At the r2SCAN+rVV10 level, a free-standing (011) film of 8 cation layers cut from monoclinic (P21/c) Hf0.5Zr0.5O2 (Hf and Zr in alternate planes, with 1 NH3 taken up on each face per 38 Å² cell) (remark: not checked against measurements) shows a σ_surf along the 5.11 Å cell vector (tension-positive convention) of -2.56 N/m, an in-plane surface stress normal to the 5.11 Å lattice vector (positive = tensile) of 1.72 N/m and a magnitude of the shear component of the surface stress along the 5.11 Å axis of 0.02 N/m.